Calculated properties

## tetragonal CuGaSnTe$_4$ (I$\bar{4}$), lattice fixed to that of CuAlSnTe$_4$
PBEsol results
lowest zone-center optical phonon frequency (negative if imaginary): 50.34 cm⁻¹

## Sc3PdO (I4/mcm)
MACE-MPA-0 (machine-learned potential) results
lowest zone-center optical phonon frequency (negative if imaginary): -40.02 cm⁻¹

## tetragonal Mg$_3$SnS$_4$ (P4/mmm), +1.8% shear, axes [100] and [001]
HSE06 results
lowest zone-center optical phonon frequency (negative if imaginary): 68.12 cm⁻¹

## monoclinic KAgZn$_3$O$_4$ (Cm), biaxially strained by +1.6% in the (010) plane
MACE-MPA-0 (machine-learned potential) results
lowest zone-center optical phonon frequency (negative if imaginary): 39.91 cm⁻¹

## ZrAl2 (P6/mmm), -1.5% uniaxial strain along [1-100]
r²SCAN results
lowest zone-center optical phonon frequency (negative if imaginary): 152.2 cm⁻¹

## trigonal HgZn$_3$Se$_2$Te$_2$ (P3m1)
Stillinger-Weber (force field) results
lowest zone-center optical phonon frequency (negative if imaginary): 35.46 cm⁻¹

## rhombohedral ZnHfO$_3$ (R3c)
PBEsol results
lowest zone-center optical phonon frequency (negative if imaginary): 78.74 cm⁻¹
relative permittivity ε$_r$ (electronic contribution, averaged over directions): 4.831
long-wavelength index of refraction (isotropic average): 2.198
birefringence (n$_e$ − n$_o$): -0.032

## SrHg2Si2 (I4/mmm)
HSE06 results
lowest zone-center optical phonon frequency (negative if imaginary): -77.27 cm⁻¹

## monoclinic Sr$_2$PbS$_4$ (P2$_1$/m), lattice fixed to that of Sr$_2$GeS$_4$
r²SCAN results
lowest zone-center optical phonon frequency (negative if imaginary): -80.82 cm⁻¹

## rhombohedral Ga$_2$Sc$_2$AlN$_5$ (R3m), under 6 GPa pressure
r²SCAN results
lowest zone-center optical phonon frequency (negative if imaginary): 110.2 cm⁻¹
relative permittivity ε$_r$ (electronic contribution, averaged over directions): 7.796
long-wavelength index of refraction (isotropic average): 2.792

## orthorhombic InGaB$_2$N$_4$ (Amm2), +3.6% strain along [010], no Poisson relaxation
r²SCAN results
lowest zone-center optical phonon frequency (negative if imaginary): -274.0 cm⁻¹
relative permittivity ε$_r$ (electronic contribution, averaged over directions): 6.025
long-wavelength index of refraction (isotropic average): 2.455

## tetragonal Mg$_2$SnSiN$_4$ (I$\bar{4}$2m), under 8 GPa pressure
r2SCAN+D3(BJ) results
lowest zone-center optical phonon frequency (negative if imaginary): 209.6 cm⁻¹
relative permittivity ε$_r$ (electronic contribution, averaged over directions): 4.792
long-wavelength index of refraction (isotropic average): 2.189
birefringence (n$_e$ − n$_o$): -0.163

## RbYIn2Br6 (R3)
r²SCAN results
lowest zone-center optical phonon frequency (negative if imaginary): 33.35 cm⁻¹
relative permittivity ε$_r$ (electronic contribution, averaged over directions): 3.449
long-wavelength index of refraction (isotropic average): 1.857

## orthorhombic Ba$_2$Cu$_2$In (Immm)
r²SCAN results
lowest zone-center optical phonon frequency (negative if imaginary): 52.77 cm⁻¹

## Rb3TeO3F3 (R3)
SevenNet-l3i5 (machine-learned potential) results
lowest zone-center optical phonon frequency (negative if imaginary): 40.30 cm⁻¹

## tetragonal AgZnNO$_4$ (I$\bar{4}$)
PBEsol results
lowest zone-center optical phonon frequency (negative if imaginary): 50.08 cm⁻¹